Calculated properties

PBEsol ΔSCF on r²SCAN+rVV10 geometries predicts that a Zn atom (in HOZn; bonded to O, and to 2 O of the surface) of the adsorbed product of the step O-ZnEt* + OH → O-Zn(OH)* + Et (earlier: ZnEt2 binds at O-H and loses Et as C2H6) on hydroxylated (0001) slab of wurtzite ZnO (bridging OH: 5.6 nm⁻²) (coverage 0.92 per nm²) (remark: its lab check passed, but had no case like this; the slab has an unscreened polarization field; the slab's own field lowers the top's lines by roughly 0.2 eV against the substrate's; its calibration, in a metal, may not carry over; the product may have lower forms) has a core-level Zn 2p3/2 binding energy (from the vacuum level of the adsorbate-free surface, calibrated to one measured line) of 1024.94 eV.